Computed values

Calculations on SrTiV₂O₈ (space group C2/c, #15) with r²SCAN yield a shortest V–O bond length of 1.65 angstrom, a shortest Ti–O bond length of 1.92 angstrom and a shortest Sr–O bond length of 2.57 angstrom.